DFT results

| Formula | Space group | Case | Functional | Remark | Substitution energy [eV] |
|---|---|---|---|---|---|
| K7NbAs4 | Pmn21 | Sr replacing K (3-fold site), 1-in-14 replacement | PET-OMat-S (machine-learned potential) | - | -0.32 |
| K2NaNbO4 | I-4 | Sr replacing K (site 2 of 2), 1-in-10 replacement | PBEsol | - | -0.10 |
| TaSnS3Se | P3m1 | P replacing S (site 2 of 3), 1-in-12 replacement | r²SCAN+D3(BJ)-ATM | doubtful | 2.04 |
| Cs2SiH6 | Fm-3m | Al replacing Si, 1-in-8 replacement | r²SCAN+D3(BJ) | - | 2.05 |
| Ag4GeSb3Te8 | R-3m | P substituting for Te (next to 3 Ag and 3 Sb), 1 in 16 | HSE06 | - | 0.81 |
| Sn2Ge9Si | P3m1 | Sb replacing Ge (site 7 of 9), 1-in-36 replacement | r2SCAN | doubtful | 0.55 |
| Ga8PAs7 | I-42m | Ge substituting for Ga (next to 3 As and 1 P), 1 in 16 | MS-PBEl | doubtful: it includes the strain energy of another functional's geometry | 1.35 |
| TiPdGe | P-62m | Ag substituting for Ge (next to 6 Pd and 3 Ti), 1 in 9 | HSE06 | - | 2.42 |
| Cu2HgSnTe4 | I-42m | Ge replacing Te, 1-in-16 replacement | r²SCAN+D3(BJ)-ATM+SOC | doubtful: it includes the strain energy of another functional's geometry | 1.40 |
| MgZrNi2Bi2 | Fdd2 | Nb replacing Zr, 1-in-4 replacement | PET-MAD-S 1.6+D3(BJ) (machine-learned potential) | - | 1.95 |
| CoPdNi2 | P-6m2 | Zn replacing Pd, 1-in-9 replacement | PBEsol | - | -1.01 |
| cubic In2O3 | - | Ca replacing In (site 1 of 2), 1-in-16 replacement | LDA | doubtful: it includes the strain energy of another functional's geometry | -1.01 |
| BaHfS3 | Cmmm | Bi replacing Hf, 1-in-6 replacement | SevenNet-0 (machine-learned potential) | - | 4.47 |
| tetragonal BaO2 | I4/mmm | Zr replacing Ba, 1-in-16 replacement | PET-OMat-S (machine-learned potential) | doubtful: the cells may differ in a second way, such as a distortion that only some of them made, so their differences needn't come from the stated change | -2.24 |
| Mn2Pd5Cu | I4/mmm | Ni replacing Cu, 1-in-4 replacement | HSE06 | - | -0.04 |
| PtSTe | Pm | Se replacing S (site 3 of 4), 1-in-16 replacement | PET-OMat-S (machine-learned potential) | doubtful: it includes the strain energy of another functional's geometry | -0.16 |